DFT results

r2SCAN+rVV10 predicts that LiLuMgTe$_{3}$ (R3m, No. 160) has a net magnetic moment μ of 0.0 μB per atom.